| formula | space group | case | theory | remark | vacuum work function [eV] |
|---|---|---|---|---|---|
| BaMgAu2 intermetallic | - | (11-20) slab, about 14 Å thick (on the ordered crystal's own axes) | PBEsol | - | 3.23 |
| platinum germanide (PtGe2) | Pnnm | (110) surface plane, 4.2 Å film | r2SCAN | - | 5.07 |
| TiPtAu intermetallic | I4mm | (110) surface plane, 9.4 Å film | LDA | - | 4.76 |
| Sc2HfIn intermetallic | P4/mmm | (110) surface plane, 4.6 Å film | PBEsol | - | 3.76 |
| Mg2InBi intermetallic | Pmmn | (100) surface plane, 13.3 Å film | r²SCAN+D4+SOC | doubtful: the cells may differ in a second way, such as a distortion that only some of them made, so their differences needn't come from the stated change | 3.82 |
| LaPdIn2 intermetallic | Cmcm | (001) surface plane, 11.2 Å film | mBEEF | - | 3.96 |
| BaY3Ru intermetallic | P6_3/mmc | (10-10) surface plane, 13.4 Å film | PBEsol | - | 2.75 |
| (110) Sc8C2O surface | C2/m | 11.2 Å film | LDA | - | 3.07 |